Q: What does DFT (r2SCAN) give for TbScSe2 [R-3m] (remark: 4f moments left out)?
A: The total magnetic moment per atom is 0.00 Bohr magnetons per atom.